Simulation summary

| formula | system | method | remark | Hf 4f7/2 BE (vs. E_vac of the adsorbate-free surface, one-point calibration to experiment) [eV] |
|---|---|---|---|---|
| amorphous HfO2 bearing 6.7 OH groups per square nanometer | surface Hf atom (bonded to 6 O, and to N of the adsorbate; 3.0 Å below the adsorbate-free surface's top heavy atom) beside reacted Hf(NMe2)4 (turned into C8H25HfN4 (with H from the slab, on Hf and O)), θ = 0.84 nm⁻² | HSE06 ΔSCF on r2SCAN+rVV10 geometries | its lab check passed, but had no case like this; one small patch, and a learned potential made the glass; its calibration, in a metal, may not carry over; other products may be lower; less sure for a transition metal in a compound | 21.03 |